Task: estimate the PBE result for a (110) film of HgTe (about 12 Å thick).
Answer: calculated band gap 0.4 eV

Q: What does r2SCAN give for alpha-MoSi2 [I4/mmm]?
A: The calculated band gap is 0.0 eV.

Q: What does HSE06 give for a (001) film of BaCl2 (with a thickness of about 9 Å)?
A: The calculated band gap is 6.5 eV.

Task: estimate the HSE06 result for Sc5AlN6 [P31m].
Answer: calculated band gap 1.7 eV

Task: estimate the r²SCAN+D3(BJ) result for HfVO4 [Cmmm].
Answer: calculated band gap 0.3 eV

Q: What does PBEsol give for rutile (TiO2)?
A: The calculated band gap is 1.8 eV.
When it is measured, the band gap is 3.0 eV (rutile, bulk).

Task: estimate the PBE result for the (100) facet of TiCuAl2 [Pmn21] (4.1 Å thin film).
Answer: calculated band gap 0.0 eV

Q: What does PBEsol give for the (11-20) facet of YScInN3 [P3m1] (5.0 Å thin film)?
A: The calculated band gap is 0.5 eV.

Task: estimate the BLYP result for the (010) surface of demicheleite-(I) (BiSI) [Pnma] (4.2 Å film).
Answer: calculated band gap 2.2 eV
When bulk BiSI (Pnma) is measured, the optical gap is 1.64 eV (optical absorption).

Q: What does optB86b-vdW give for the (010) facet of TaWSi4 [Cmmm] (8.0 Å thin film)?
A: The calculated band gap is 0.0 eV.

Q: What does r2SCAN give for the (010) surface of Pb3Cd2Se5 [C2/m] (9.0 Å film)?
A: The calculated band gap is 1.3 eV.

Task: estimate the r2SCAN result for Ge5Si [Imm2].
Answer: calculated band gap 0.5 eV

Task: estimate the HSE06@PBE result for PbZrS2F2 [P4mm].
Answer: calculated band gap 2.5 eV

Q: What does PBEsol give for RuMo2IrSi8 [Cmmm]?
A: The calculated band gap is 0.0 eV.

Q: What does PBE0@PBE give for SnSi [F-43m]?
A: The calculated band gap is 1.6 eV.

Q: What does optB88-vdW give for the (100) facet of InAg3 [I4/mmm] (6.3 Å thin film)?
A: The calculated band gap is 0.0 eV.